Q: What does DFT (r2SCAN) give for Mg2Pd3In3 (#193)?
A: The spectral width of the hyperbolic region is 0.00 eV, the C* is 4, the color coordinate L* is 87, the a* (+ red, − green) is 1, the b* (yellowness/blueness) is 4 and the smallest eigenvalue of the plasma frequency tensor is 4.62 eV.

Task: estimate the DFT (r2SCAN) result for 1T-molybdenum disulfide (#164).
Answer: spectral width of the hyperbolic region 0.00 eV, C* 9, color coordinate L* 67, a* (+ red, − green) 5, b* (yellowness/blueness) 8 and smallest eigenvalue of the plasma frequency tensor 2.13 eV

Task: estimate the DFT (r2SCAN) result for HfZr5N4 (#12).
Answer: spectral width of the hyperbolic region 0.00 eV, C* 7, color coordinate L* 79, a* (+ red, − green) -2, b* (yellowness/blueness) 7 and smallest eigenvalue of the plasma frequency tensor 2.45 eV

Task: estimate the DFT (r2SCAN) result for Hf3InN (#221).
Answer: spectral width of the hyperbolic region 0.00 eV, C* 16, color coordinate L* 71.5, a* (+ red, − green) 1, b* (yellowness/blueness) -16 and smallest eigenvalue of the plasma frequency tensor 2.42 eV

Task: estimate the DFT (r2SCAN) result for TiMo2Si6 (C222).
Answer: spectral width of the hyperbolic region 0.00 eV, C* 1, color coordinate L* 76.6, a* (+ red, − green) 1, b* (yellowness/blueness) 1 and smallest eigenvalue of the plasma frequency tensor 1.78 eV

Q: What does DFT (r2SCAN) give for TaNiGe (#62)?
A: The spectral width of the hyperbolic region is 0.00 eV, the C* is 1, the color coordinate L* is 75, the a* (+ red, − green) is 1, the b* (yellowness/blueness) is 1 and the smallest eigenvalue of the plasma frequency tensor is 2.65 eV.

Q: What does DFT (r2SCAN) give for IrCu3 (Pnma)?
A: The spectral width of the hyperbolic region is 0.00 eV, the C* is 1, the color coordinate L* is 83, the a* (+ red, − green) is 0.00, the b* (yellowness/blueness) is -1 and the smallest eigenvalue of the plasma frequency tensor is 2.78 eV.

Task: estimate the DFT (r2SCAN) result for MnFe2Co3 (#164).
Answer: spectral width of the hyperbolic region 0.00 eV, C* 2, color coordinate L* 79, a* (+ red, − green) 2, b* (yellowness/blueness) 0.0 and smallest eigenvalue of the plasma frequency tensor 4.20 eV

Task: estimate the DFT (r2SCAN) result for Sc7Al3 (Immm).
Answer: spectral width of the hyperbolic region 0.00 eV, C* 6, color coordinate L* 76, a* (+ red, − green) 2, b* (yellowness/blueness) 5 and smallest eigenvalue of the plasma frequency tensor 1.81 eV

Q: What does DFT (r2SCAN) give for Ta2Cu (#139)?
A: The spectral width of the hyperbolic region is 0.00 eV, the C* is 3, the color coordinate L* is 78.3, the a* (+ red, − green) is -1, the b* (yellowness/blueness) is 3 and the smallest eigenvalue of the plasma frequency tensor is 5.11 eV.

Task: estimate the DFT (r2SCAN) result for Ga2Sb2Te5 (P-3m1).
Answer: spectral width of the hyperbolic region 0.00 eV, C* 6, color coordinate L* 84, a* (+ red, − green) 3, b* (yellowness/blueness) -5 and smallest eigenvalue of the plasma frequency tensor 2.74 eV

Task: estimate the DFT (r2SCAN) result for Pt5Cu2Sn (#123).
Answer: spectral width of the hyperbolic region 0.00 eV, C* 3, color coordinate L* 81, a* (+ red, − green) 3, b* (yellowness/blueness) 1 and smallest eigenvalue of the plasma frequency tensor 4.65 eV

Task: estimate the DFT (r2SCAN) result for cubic palladium diselenide.
Answer: spectral width of the hyperbolic region 0.00 eV, smallest eigenvalue of the plasma frequency tensor 3.42 eV and ratio of the second-largest to the largest principal plasma energy 1

Task: estimate the DFT (r2SCAN) result for W3Fe3C (#227).
Answer: spectral width of the hyperbolic region 0.00 eV, C* 3, color coordinate L* 81, a* (+ red, − green) -1, b* (yellowness/blueness) 3 and smallest eigenvalue of the plasma frequency tensor 2.60 eV

Q: What does DFT (r2SCAN) give for Y2PtGe (#38)?
A: The spectral width of the hyperbolic region is 0.40 eV, the C* is 2, the color coordinate L* is 76, the a* (+ red, − green) is 2, the b* (yellowness/blueness) is 0.0 and the smallest eigenvalue of the plasma frequency tensor is 1.48 eV.

Q: What does r2SCAN+rVV10 give for LaBiSb (#64)?
A: The spectral width of the hyperbolic region is 1.09 eV, the C* is 3, the color coordinate L* is 71, the a* (+ red, − green) is 3, the b* (yellowness/blueness) is -2 and the smallest eigenvalue of the plasma frequency tensor is 0.98 eV.

Q: What does DFT (r2SCAN) give for Fe9Co7 (Pm-3m)?
A: The spectral width of the hyperbolic region is 0.00 eV, the C* is 2, the color coordinate L* is 77, the a* (+ red, − green) is 2, the b* (yellowness/blueness) is 0.0 and the smallest eigenvalue of the plasma frequency tensor is 6.57 eV.

Task: estimate the DFT (r2SCAN) result for Zr2Ni2Cu (#71).
Answer: spectral width of the hyperbolic region 0.00 eV, C* 0.0, color coordinate L* 79.4, a* (+ red, − green) 0.00, b* (yellowness/blueness) 0.0 and smallest eigenvalue of the plasma frequency tensor 3.12 eV

Q: What does DFT (r2SCAN) give for MoIr2 (#62)?
A: The spectral width of the hyperbolic region is 0.00 eV, the C* is 2, the color coordinate L* is 83, the a* (+ red, − green) is 0.00, the b* (yellowness/blueness) is -2 and the smallest eigenvalue of the plasma frequency tensor is 3.54 eV.

Task: estimate the DFT (r2SCAN) result for CaZnGe (P63/mmc).
Answer: spectral width of the hyperbolic region 0.00 eV, C* 8, color coordinate L* 81, a* (+ red, − green) -3, b* (yellowness/blueness) 7 and flat-surface solar absorptance 48 %

Q: What does DFT (r2SCAN) give for Sc4Bi3Te (#65)?
A: The spectral width of the hyperbolic region is 0.00 eV, the C* is 1, the color coordinate L* is 71, the a* (+ red, − green) is 0.00, the b* (yellowness/blueness) is -1 and the smallest eigenvalue of the plasma frequency tensor is 3.22 eV.

Task: estimate the r2SCAN+rVV10 result for Hg2TeS (#160).
Answer: spectral width of the hyperbolic region 0.00 eV, C* 7, color coordinate L* 66, a* (+ red, − green) -1, b* (yellowness/blueness) 6.5 and flat-surface solar absorptance 68 %

Task: estimate the r2SCAN+rVV10 result for ZnInGeAs3 (Cm).
Answer: spectral width of the hyperbolic region 0.00 eV, C* 1, color coordinate L* 68, a* (+ red, − green) 0.00, b* (yellowness/blueness) 1 and flat-surface solar absorptance 63 %

Q: What does DFT (r2SCAN) give for Mg2Pd2Ga (#71)?
A: The spectral width of the hyperbolic region is 0.00 eV, the C* is 2, the color coordinate L* is 78, the a* (+ red, − green) is 2, the b* (yellowness/blueness) is 1 and the smallest eigenvalue of the plasma frequency tensor is 4.86 eV.

Task: estimate the DFT (r2SCAN) result for Co2Si3 (#116).
Answer: spectral width of the hyperbolic region 0.00 eV, C* 5, color coordinate L* 73, a* (+ red, − green) 0.00, b* (yellowness/blueness) 5 and smallest eigenvalue of the plasma frequency tensor 2.85 eV

Task: estimate the DFT (r2SCAN) result for La4ZnTe3 (Cmmm).
Answer: spectral width of the hyperbolic region 0.00 eV, C* 17, color coordinate L* 56, a* (+ red, − green) 17, b* (yellowness/blueness) 4 and smallest eigenvalue of the plasma frequency tensor 1.82 eV

Task: estimate the DFT (r2SCAN) result for Nb4AlC3 (#194).
Answer: spectral width of the hyperbolic region 0.00 eV, C* 1, color coordinate L* 80, a* (+ red, − green) 1, b* (yellowness/blueness) 1 and smallest eigenvalue of the plasma frequency tensor 2.13 eV

Task: estimate the DFT (r2SCAN) result for YCo9Si2 (#141).
Answer: spectral width of the hyperbolic region 0.00 eV, C* 2, color coordinate L* 82, a* (+ red, − green) 1, b* (yellowness/blueness) -2 and smallest eigenvalue of the plasma frequency tensor 2.46 eV

Task: estimate the DFT (r2SCAN) result for Ni2AlP (#14).
Answer: spectral width of the hyperbolic region 0.00 eV, C* 6, color coordinate L* 76.3, a* (+ red, − green) 0.00, b* (yellowness/blueness) 6 and smallest eigenvalue of the plasma frequency tensor 3.47 eV

Task: estimate the DFT (r2SCAN) result for DyNiAl (#189).
Answer: spectral width of the hyperbolic region 0.00 eV, C* 2, color coordinate L* 79, a* (+ red, − green) -2, b* (yellowness/blueness) -1 and smallest eigenvalue of the plasma frequency tensor 2.98 eV

Task: estimate the r2SCAN+rVV10 result for PaAs2 (#129).
Answer: spectral width of the hyperbolic region 0.00 eV, C* 5, color coordinate L* 80, a* (+ red, − green) -5, b* (yellowness/blueness) 2 and smallest eigenvalue of the plasma frequency tensor 1.50 eV

Q: What does r2SCAN+rVV10 give for Sc2BiSe (#166)?
A: The spectral width of the hyperbolic region is 0.09 eV, the C* is 3, the color coordinate L* is 70, the a* (+ red, − green) is -1, the b* (yellowness/blueness) is -2 and the smallest eigenvalue of the plasma frequency tensor is 2.91 eV.